{"formula": "ATO-type AlAsO4 at 330 K and 8 bar", "xc": "PBE-D3(BJ)", "energy above the quartz form [kJ/mol per T]": 10.9}
{"formula": "B-doped SiGe (5% Ge, [B] = 10^18.5 cm⁻³) grown at 900 °C", "xc": "VASP (PBEsol)", "remark": "in holes, at the solubility limit", "log10 of the doping limit per cm³": 19.68}
{"formula": "crystal of silicon grown at 850 °C with boron impurities at a density of 10^20.04 cm⁻³", "xc": "VASP (PBEsol with hybrid band edges)", "log10 of the holes per cm³": 20.04, "log10 of the compensating charge per cm³": 12.9, "supersaturation [eV]": 0.372}
{"formula": "(10-12) InAlO3 surface", "sg": "P63/mmc", "xc": "r²SCAN+rVV10", "surface energy [J/m²]": 1.69}
{"formula": "NaNi3O6", "sg": "C2/m", "xc": "r²SCAN+U", "density [g/cm³]": 4.27}
{"formula": "NaGa2F7", "sg": "C2", "case": "element: Na, temperature: 600, vacancies: 2", "xc": "PET-MAD, by classical dynamics", "remark": "an upper limit", "log10 of Na's tracer diffusion coefficient (or its upper limit) at 600 K with 2% of its sites empty, in dynamics under a universal potential [cm²/s]": -7.03, "log10 of Na's ionic conductivity (or its upper limit) at 600 K with 2% of its sites empty, in dynamics under a universal potential [S/cm]": -2.63}
{"formula": "TiN/HfO2 (1.8 nm)/SiO2 (0.4 nm) with 1 Sc in the cap plane and 3 N in the oxygen plane", "xc": "DFT (PBE)", "work of separation [J/m²]": 7.29}
{"formula": "ScAl2N3", "sg": "Cmc21", "xc": "DFT (r2SCAN)", "shear modulus [GPa]": 88, "Young's modulus [GPa]": 227}
{"formula": "GeSi10N12", "sg": "I-43m", "xc": "DFT (r2SCAN)", "bulk modulus [GPa]": 195}
{"formula": "(101) ScGa2 surface", "sg": "Imma", "xc": "DFT (PBE)", "work function [eV]": 3.36}
{"formula": "BN", "sg": "P-6m2", "case": "(11-22) surface", "xc": "r²SCAN+D4", "surface energy [J/m²]": 3.79}
{"formula": "Mg4ZnCl10", "sg": "R-3m", "xc": "r²SCAN+rVV10", "energy of formation [eV per atom]": -2.06}